Calculated properties

r2SCAN meta-GGA predicts that Ta2Al3C4 [P63/mmc] has a formation energy of -0.41 eV/atom.

DFT (PBE) gives Sn2CGe [R3m] (remark: doubtful: it includes the strain energy of another functional's geometry) a formation energy of 0.66 eV/atom.

DFT-LDA predicts that Ru2RhNi [P3m1, No. 156] (remark: doubtful: it includes the strain energy of another functional's geometry) has a formation energy of 0.08 eV/atom.

DFT (PBEsol) gives Hf2Zr5N7 [C2/m, No. 12] (C2/m-ordered, unlike-pair fraction 38%) a formation energy of -1.98 eV/atom.

DFT (PBE) predicts that TaSbO5 [Pm, No. 6] (remark: doubtful) has a formation energy of -1.84 eV/atom.

DFT (PBEsol) gives Cd4MgTe5 [R3m, No. 160] a formation energy of -0.47 eV/atom.

LAK gives Mg3HgF8 [C2/m] (remark: doubtful: it includes the strain energy of another functional's geometry) a formation energy of -3.33 eV/atom.

PBE+D3(BJ) gives Ga5Al3Se8 [P3m1, No. 156] a formation energy of -0.60 eV/atom.

r2SCAN meta-GGA predicts that SrLa2Hf3O9 [P-3m1] (remark: doubtful: it includes the strain energy of another functional's geometry) has a formation energy of -3.55 eV/atom.

DFT (PBE) gives CoPdSi [F-43m, No. 216] a formation energy of -0.39 eV/atom.

DFT (PBEsol) gives KEuHfCrO6 [F-43m, No. 216] a formation energy of -2.65 eV/atom.

DFT (PBEsol) predicts that HfNb2CN2 [P-3m1] has a formation energy of -1.30 eV/atom.

r2SCAN meta-GGA predicts that CsB2C6 [Amm2] (remark: doubtful: it includes the strain energy of another functional's geometry) has a formation energy of -0.10 eV/atom.

SevenNet-l3i5 (machine-learned potential) gives GaAl3N4 [P-43m, No. 215] a formation energy of -1.20 eV/atom.

PBE+D3(BJ) gives CdIn4As4Se [R3m] (remark: doubtful: it includes the strain energy of another functional's geometry) a formation energy of -0.22 eV/atom.

SCAN gives skutterudite LaOs4P12 (remark: doubtful: it includes the strain energy of another functional's geometry) a formation energy of -0.71 eV/atom.